First-principles data

crystal  case  functional  remark  result
an isolated pair of neutral Fe and Pd atoms  lowest electronic state found, the interaction energy over the bare nuclei's repulsion  scalar-relativistic r2SCAN  not checked against measurements  screening function (1.3 Å apart) 0.00205; screening function (1.4 Å apart) 0.00130; screening function (1.5 Å apart) 0.000773; screening function (1.6 Å apart) 0.000395; screening function (1.8 Å apart) -5.74e-05; screening function (2 Å apart) -0.000260
neutral Be atom interacting with a neutral La atom in vacuum  lowest electronic state found, the interaction energy over the bare nuclei's repulsion  scalar-relativistic r2SCAN  not checked against measurements  screening function (0.4 Å apart) 0.110; screening function (0.45 Å apart) 0.0920; screening function (0.5 Å apart) 0.0771; screening function (0.6 Å apart) 0.0540
neutral Ni atom interacting with a neutral Ba atom in vacuum  lowest electronic state found, the interaction energy over the bare nuclei's repulsion  scalar-relativistic r2SCAN  not checked against measurements  screening function (0.3 Å apart) 0.125; screening function (0.35 Å apart) 0.0977; screening function (0.4 Å apart) 0.0783; screening function (0.45 Å apart) 0.0621; screening function (0.5 Å apart) 0.0492; screening function (0.6 Å apart) 0.0322
neutral Pd atom interacting with a neutral Tl atom in vacuum  lowest electronic state found, the interaction energy over the bare nuclei's repulsion  scalar-relativistic r2SCAN  not checked against measurements; lacks spin-orbit coupling, which matters here  screening function (1.8 Å apart) 0.000234; screening function (2 Å apart) 3.29e-05; screening function (2.2 Å apart) -6.13e-05; screening function (2.4 Å apart) -0.000101
neutral B atom interacting with a neutral Cd atom in vacuum  lowest electronic state found, the interaction energy over the bare nuclei's repulsion  scalar-relativistic r2SCAN  not checked against measurements  screening function (0.125 Å apart) 0.395; screening function (0.15 Å apart) 0.345; screening function (0.2 Å apart) 0.272; screening function (0.25 Å apart) 0.215; screening function (0.3 Å apart) 0.170; screening function (0.35 Å apart) 0.135
neutral Br atom interacting with a neutral Bi atom in vacuum  lowest electronic state found, the interaction energy over the bare nuclei's repulsion  scalar-relativistic r2SCAN  not checked against measurements; lacks spin-orbit coupling, which matters here  screening function (1.8 Å apart) 0.000347; screening function (2 Å apart) 7.15e-05; screening function (2.2 Å apart) -7.55e-05; screening function (2.4 Å apart) -0.000147
neutral Br atom interacting with a neutral Lu atom in vacuum  lowest electronic state found, the interaction energy over the bare nuclei's repulsion  scalar-relativistic r2SCAN  not checked against measurements  screening function (0.8 Å apart) 0.0114; screening function (0.9 Å apart) 0.00792; screening function (1 Å apart) 0.00557; screening function (1.1 Å apart) 0.00393; screening function (1.2 Å apart) 0.00281; screening function (1.3 Å apart) 0.00202
neutral Ga atom interacting with a neutral Ba atom in vacuum  lowest electronic state found, the interaction energy over the bare nuclei's repulsion  scalar-relativistic r2SCAN  not checked against measurements  screening function (0.3 Å apart) 0.122; screening function (0.35 Å apart) 0.0963; screening function (0.4 Å apart) 0.0767; screening function (0.45 Å apart) 0.0606; screening function (0.5 Å apart) 0.0486; screening function (0.6 Å apart) 0.0327